Computed values

bilayer of α-In2Se3-type In2S3 (fourfold side down) on α-In2Se3-type In2S3 (fourfold side up) in AcBbA AbBcA stacking, -4% equibiaxial strain, bottom-up stacking notation, uppercase anions
functional: rev-vdW-DF2
remark: not checked against measurements; a layer's own planes slip at some shifts, so it may keep its form only by symmetry
energy relative to AcBbA BcCaB stacking: 72.06 meV per unit cell
interlayer spacing between the facing atomic planes: 3.665 Å